Calculated properties

4H-SiC (P63mc, No. 186), P_{C}–V_{C} center, lowest-energy configuration for each charge state by HSE06 hybrid DFT (remark: its two charges lie on unlike sites or axes; not checked against measurements) → ε(+2/+1) − E_VBM at ΔV/V = -1.5% (hydrostatic) 0.971 eV, ε(+2/+1) − E_VBM at ΔV/V = +1.5% (hydrostatic) 1.010 eV, (+2/+1) charge transition level above the VBM at -2% biaxial strain in the (001) plane 0.865 eV, (+2/+1) charge transition level above the VBM at +2% biaxial strain in the (001) plane 0.904 eV, (+2/+1) charge transition level above the VBM at -1% strain under uniaxial stress along [100], most favorable defect orientation 0.900 eV, (+2/+1) charge transition level above the VBM at +1% strain under uniaxial stress along [100], most favorable defect orientation 0.971 eV
alpha-aluminium oxide, bismuth on the aluminum site, ground-state configuration in each charge state by HSE06 hybrid DFT (remark: the supercell may bias an open shell's anisotropy; not checked against measurements) → ε(+1/0) − E_VBM at ΔV/V = -1.5% (hydrostatic) 2.843 eV, ε(+1/0) − E_VBM at ΔV/V = +1.5% (hydrostatic) 2.742 eV, (+1/0) charge transition level above the VBM at -2% biaxial strain in the (001) plane 2.946 eV, (+1/0) charge transition level above the VBM at +2% biaxial strain in the (001) plane 2.438 eV, ε(+1/0) − E_VBM under [100] uniaxial stress at -1% strain 2.816 eV, ε(+1/0) − E_VBM under [100] uniaxial stress at +1% strain 2.727 eV